Computed values

formula; symmetry; method; near-Fermi-level density of states (DOS, window half-width ≈ 0.4 eV) [states/eV per atom]
tetragonal SrFeCoP2; No. 119; SOGGA; 0.509